Calculated properties

formula; symmetry; case; theory; remark; result
C; Fd-3m; As_C at the (111) intrinsic stacking fault, charge state 0, carrier included as in heavily doped material, relative to the bulk site; PBEsol on rescaled r2SCAN geometries (VASP); not checked against measurements; "site energy at 0.3 Å from the fault center (hexagonal stacking) -0.275 eV; site energy at 1.8 Å from the fault center (hexagonal stacking) -0.121 eV"
CdSe; P63mc; interstitial Cu at the I2 stacking fault on (0001), charge +1, relative to its lowest site in the bulk on the polar fault's lower-energy side; PBEsol on rescaled r2SCAN geometries (VASP); "not checked against measurements; uncertain by about 0.01 eV from the potential step across the fault"; site energy at 1.6 Å from the fault center toward the anion face, next to 3 Se 0.000 eV
BAs; F-43m; Cu in an interstitial site at the coherent twin boundary with (111) twin plane, rotation-type twin boundary, +1 charge state, with respect to its preferred bulk site on the energetically favored side of the polar interface; PBEsol on rescaled r2SCAN geometries (VASP); "not checked against measurements; uncertain by about 0.005 eV from the potential step across the fault"; "relative energy of the site coordinated by 4 B, 2.5 Å from the fault centre towards the cation-terminated face 0.007 eV; site energy at 3.1 Å from the fault center toward the anion face, next to 4 B -0.008 eV"
SiC; P63mc; O_C at a single Shockley stacking fault (1SSF) of type (3,1) on (0001), 4H structure, Zhdanov indices listed towards the silicon face, 0 charge state, its cubic site in the unfaulted crystal taken as zero; HSE06 on r2SCAN geometries (VASP); "not checked against measurements; a lower structure may be missing"; "site energy ΔE in a cubic stacking environment, 0.9 Å from the centre of the planar defect towards the cation-terminated face -0.015 eV; relative energy of the site in a cubic-stacked layer 1.6 Å from the fault centre towards the anion-terminated face -0.039 eV"
Ag; Fm-3m; Al replacing Ag at the coherent twin interface with (111) twin plane, with respect to the same site in the bulk; r2SCAN (VASP); not checked against measurements; "site energy at 0.0 Å from the fault center (hexagonal stacking) -0.020 eV; relative energy of the site with local cubic stacking at a distance of 2.4 Å from the middle of the fault 0.001 eV; relative energy of the site with local cubic stacking at a distance of 4.8 Å from the middle of the fault 0.000 eV"
Al; Fm-3m; solute element In at the (111)-oriented free surface, referenced to indium replacing a surface-layer aluminum atom in the middle of the terrace, one solute per 8.5 Å of step, on unreconstructed vicinal (332) with terraces of width 13.1 Å and close-packed B steps exposing triangular microfacets; r2SCAN+rVV10 on rescaled PBEsol geometries; not checked against measurements; "relative energy of the solute on a step-edge Al lattice site -0.33 eV; site energy of the solute embedded in the lower terrace in place of a top-layer aluminum atom at the step foot 0.39 eV; site energy as a step-attached adatom (extra Al atom referenced to the bulk) -0.27 eV; E_site (solute adatom on the terrace, μ_Al = E_bulk per atom) 0.21 eV"
Au; Fm-3m; interstitial He at the intrinsic stacking fault on (111), relative to its lowest site in the bulk; PBEsol on rescaled r2SCAN geometries (VASP); not checked against measurements; site energy ΔE for 4-fold Au coordination, 0.3 Å from the central plane of the planar defect -0.066 eV
Cu; Fm-3m; solute element Pd at the (100)-oriented free surface, unreconstructed vicinal (9 -1 1) surface, steps along [011], terrace width 11.4 Å, one Pd per 7.6 Å of step length, relative to Pd substituting for a surface-layer Cu atom at the terrace center; PBEsol; not checked against measurements; "relative energy of the solute on a step-edge Cu lattice site 0.00 eV; site energy of the solute embedded in the lower terrace in place of a top-layer copper atom at the step foot -0.09 eV; site energy as a step-attached adatom (extra Cu atom referenced to the bulk) 0.42 eV; E_site (solute adatom on the terrace, μ_Cu = E_bulk per atom) 0.92 eV"